Within r2SCAN+rVV10, Fm-3m Al(110) on C2/c SrAl4O7(001) is found to have a shortest distance across of 1.76 Å and an interface dipole of 0.233 eV.
cubic SrF2(111) on a SiO2(001) [I-42d] substrate was studied in r2SCAN+rVV10, where its shortest distance across equals 1.62 Å.